Computed values

| formula | space group | method | result |
|---|---|---|---|
| tetragonal LaMnNiSi₂ | #119 | DFT (r2SCAN) | elastic stiffness C11 201 GPa; elastic stiffness C12 59.9 GPa; elastic stiffness C13 76.3 GPa; elastic stiffness C33 165 GPa; elastic stiffness C44 78.8 GPa; elastic stiffness C66 67.9 GPa |
| MnPS3 | P-31m | r2SCAN+rVV10 | elastic stiffness C11 110 GPa; elastic stiffness C12 32.8 GPa; elastic stiffness C13 5.6 GPa; elastic stiffness C33 31.7 GPa; elastic stiffness C44 5.8 GPa; elastic stiffness C15 2.0 GPa |
| tetragonal Sc₃Ir₅B₂ | #127 | DFT (r2SCAN) | elastic stiffness C11 370 GPa; elastic stiffness C12 142 GPa; elastic stiffness C13 158 GPa; elastic stiffness C33 367 GPa; elastic stiffness C44 128 GPa; elastic stiffness C66 124 GPa |
| triclinic lithium cadmium borate (LiCdBO₃) | #2 | DFT (r2SCAN) | elastic stiffness C44 24.7 GPa; elastic stiffness C55 28.7 GPa; elastic stiffness C66 51.6 GPa; elastic stiffness C14 -3.3 GPa; elastic stiffness C15 13.3 GPa; elastic stiffness C16 -9.2 GPa |